zinc blende GaAs [F-43m], Be dopant on a Ga site adjacent to an As-site vacancy, charge 0, Cs symmetry, local vibrational mode: the 2nd highest of 3, mainly a stretch of As-Be
functional: RPBE at r2SCAN's lattice
vibrational wavenumber in the harmonic approximation using a cell with 64 sites and a single k point: 589 cm^-1

Ti3SiC2 [P63/mmc], interstitial O diffusion, at rest O takes a site of C and pushes that atom out, at the highest saddle for diffusion within the (001) plane, O next to 1 Si and 1 Ti, host Si displaced off the lattice sites
functional: r2SCAN
O Bader charge: -1.50 e
Bader atomic volume of oxygen: 12.3 Å^3

cubic Y2O3, F dopant on an O site adjacent to a Ge dopant on an Y site, charge 0, on the Y site with 6 O at 2.28 Å, atom: F with 3 Y at 2.25 to 2.42 Å and 2 O at 2.75 to 2.78 Å, part of the defect
functional: r2SCAN ΔSCF
remark: such values missed their lab check, which had only other elements
F 1s core-level binding energy shift relative to substitutional F on the O site in charge state +1: -1.06 eV
initial-state contribution to the F 1s core-level shift relative to substitutional F on the O site in charge state +1: -0.99 eV
final-state component of the F 1s CLS (vs. F_O with q = +1): -0.07 eV

β-Si3N4(0001) with 6.0 NH2 and 6.0 NH per nm², band of the N-H stretch of hydrogen-bonded NH2 bonded to Si (one mode per cell) at the reacting site after the step N-HfCl2(NH2)* + NH3 → N-HfCl(NH2)2* + HCl (earlier: HfCl4 binds at N-H and loses Cl as HCl, then NH3 replaces the grafted group's Cl with NH2, releasing HCl), 1.5 nm² cell
functional: PBEsol
remark: not checked against measurements; the product may have lower forms
per-cell infrared absorption intensity for light polarized normal to the surface: 46 km/mol